Simulation summary

crystal	symmetry	case	method	remark	result
AuPd2CuSn2	P3m1, #156	ε_[1-100] = -0.5%, uniaxial	r²SCAN+D3(BJ)+SOC	-	average DOS within approximately ±0.2 eV of the Fermi level 0.286 states/eV per atom; strain energy per atom -0.464 meV per atom; σ_uniaxial (tensile > 0) -1.226 GPa
TiNbSe2Te2	P3m1	-	BEEF-vdW	-	average DOS within approximately ±0.2 eV of the Fermi level 0.639 states/eV per atom
CuMn3Ag2	Pm, #6	-	r2SCAN meta-GGA	-	average DOS within approximately ±0.2 eV of the Fermi level 0.418 states/eV per atom; degree of spin polarisation around EF 15.02 %; largest on-site spin moment 4.230 μB
LuMoN2	R-3m, #166	at the lattice parameters of ScMoN2	WC	-	average DOS within approximately ±0.2 eV of the Fermi level 0.344 states/eV per atom; Fermi-surface average of vF 5.169 10⁵ m/s
Ta2Zn3Al3	Pmmm, #47	at the lattice parameters of Hf2Zn3Al3	AM05	-	average DOS within approximately ±0.2 eV of the Fermi level 0.366 states/eV per atom
HfW3C2N2	R-3m, #166	at the lattice parameters of HfTi3C2N2	r2SCAN meta-GGA	-	average DOS within approximately ±0.2 eV of the Fermi level 0.544 states/eV per atom
rhombohedral P	-	-	MS-B86bl	-	average DOS within approximately ±0.2 eV of the Fermi level 0.163 states/eV per atom; Fermi-surface average of vF 6.263 10⁵ m/s
MnAu2Ga	Fm-3m, #225	at the lattice parameters of MnRh2Ga	DFT (PBEsol)	-	average DOS within approximately ±0.2 eV of the Fermi level 0.330 states/eV per atom; Fermi-surface average of vF 8.449 10⁵ m/s; degree of spin polarisation around EF -11.29 %; largest on-site spin moment 3.355 μB
LaNiO2	P4/mmm, #123	-	HSEsol	-	average DOS within approximately ±0.2 eV of the Fermi level 0.074 states/eV per atom; degree of spin polarisation around EF 75.18 %; largest on-site spin moment 0.987 μB
VNbWRu3	P4mm	-0.8% biaxial strain in the (001) plane	DFT (PBEsol)	-	average DOS within approximately ±0.2 eV of the Fermi level 0.990 states/eV per atom; strain energy per atom 1.920 meV per atom; mean in-plane stress (negative in compression) -2.268 GPa
InFeRh4Al2	P4/mmm, #123	-	r²SCAN+rVV10	not the ground state	average DOS within approximately ±0.2 eV of the Fermi level 0.471 states/eV per atom; degree of spin polarisation around EF -36.47 %; largest on-site spin moment 3.477 μB
Co2Pt2Cu3	C2/m	+1.5% biaxial strain in the (001) plane, other dimensions held	DFT (PBEsol)	-	average DOS within approximately ±0.2 eV of the Fermi level 1.014 states/eV per atom; degree of spin polarisation around EF -61.72 %; largest on-site spin moment 1.739 μB; mean in-plane stress (negative in compression) 6.582 GPa